Calculated properties

(11-20) YScAu2Ge2 surface (P3m1), 8.7 Å slab / r2SCAN / E_surf: 1.34 J/m²
(110) Nb2Te3 surface (P2_1/m), 9.5 Å slab / PBEsol / E_surf: 1.12 J/m²
(100) ordered Cd0.2Hg0.8Se0.4Te0.6 surface (I-4m2), 4.5 Å slab / PBEsol / E_surf: 0.17 J/m²
(001) theta-CuGa2 surface, 11.5 Å slab / PBEsol / E_surf: 1.06 J/m²
AgZn4 (Immm), (001) surface, 20.4 Å film / PBEsol / E_surf: 1.33 J/m²
(001) CaYAgS3 surface (P2_1/m), 8.8 Å slab / r2SCAN / E_surf: 0.47 J/m²
(101) Rh2AgSn2 surface (P4/mbm), 11.4 Å slab / HSE06 (remark: doubtful: it includes the strain energy of another functional's geometry) / E_surf: 1.30 J/m²
(110) FeCo2Ni2 surface (I4mm), 7.0 Å slab / PET-OMat-S (machine-learned potential) / E_surf: 2.52 J/m²
(110) Ti4TaAl5 surface (P2/m), 7.7 Å slab / PBEsol / E_surf: 2.24 J/m²
MgPbS2 (R-3m), (11-20) surface, 3.9 Å film / PET-OMat-S (machine-learned potential) / E_surf: 0.20 J/m²
(10-11) Sc4Pt2Ag surface (R-3m), 11.8 Å slab / r2SCAN (remark: doubtful: it includes the strain energy of another functional's geometry) / E_surf: 1.47 J/m²
(10-10) La3BiSe2 surface (P-3m1), 11.4 Å slab / HSE06 (remark: doubtful: it includes the strain energy of another functional's geometry) / E_surf: 0.93 J/m²
(110) MoIr3Al2 surface (P4/mmm), 12.2 Å slab / PET-OMAD-S (machine-learned potential) / E_surf: 2.64 J/m²
(100) Cs2AgBiCl6 surface (I4/m), 15.1 Å slab / r2SCAN (remark: doubtful: it includes the strain energy of another functional's geometry) / E_surf: 0.25 J/m²
(010) InAl2AsSb2 surface (Imm2), 6.5 Å slab / PBEsol / E_surf: 0.66 J/m²
(001) Ni2Cu surface (C2/c), 10.1 Å slab / HSE06 (remark: doubtful: it includes the strain energy of another functional's geometry) / E_surf: 1.14 J/m²
Nb4Pt (Fmmm), (100) surface, 5.2 Å film / WC (remark: doubtful: it includes the strain energy of another functional's geometry) / E_surf: 2.72 J/m²
(100) ZrPd7As2 surface (I4/mmm), 8.1 Å slab / r2SCAN / E_surf: 1.33 J/m²
(101) scheelite SrWO4 surface, 9.8 Å slab / r2SCAN / E_surf: 0.66 J/m²
(110) FeCo3Ni2 surface (C2/m), 9.6 Å slab / MEAM (force field) / E_surf: 2.07 J/m²
(10-10) MgCd2Se3 surface (P-3m1), 10.3 Å slab / HSE06 / E_surf: 0.67 J/m²
(100) Ti3Pt3Ge2Si surface (Imm2), 4.2 Å slab / HSE06 (remark: doubtful: it includes the strain energy of another functional's geometry) / E_surf: 2.07 J/m²
Rh4Ni5 (I4/mmm), (100) surface, 11.6 Å film / SevenNet-0 (machine-learned potential) / E_surf: 2.32 J/m²
(110) AgAuPdSn surface (F-43m), 4.6 Å slab / r2SCAN (remark: doubtful: the cells may differ in a second way, such as a distortion that only some of them made, so their differences needn't come from the stated change) / E_surf: 0.78 J/m²
SrZnRhSn2 (P4/nmm), (100) surface, 6.9 Å film / WC (remark: doubtful: it includes the strain energy of another functional's geometry) / E_surf: 0.99 J/m²
(001) Zr2RhAu6 surface (C2/m), 12.5 Å slab / PET-OMat-S (machine-learned potential) / E_surf: 1.43 J/m²
(010) SrCuCo2F8 surface (Cmmm), 3.6 Å slab / PBEsol / E_surf: 0.37 J/m²
(010) BaCo2Ga5 surface (Immm), 6.9 Å slab / r2SCAN / E_surf: 1.08 J/m²
(111) Co8N surface (Fm-3m), 8.2 Å slab / HSE06 (remark: doubtful: it includes the strain energy of another functional's geometry) / E_surf: 1.78 J/m²
(100) MoNi8 surface (I4/mmm), 11.2 Å slab / EAM (force field) / E_surf: 1.95 J/m²
(110) ordered Mg0.5Hg0.5Te surface (I-42d), 6.8 Å slab / N12 / E_surf: 0.19 J/m²
GdGa2 (P6/mmm), (11-20) surface, 4.2 Å film / PBEsol / E_surf: 1.37 J/m²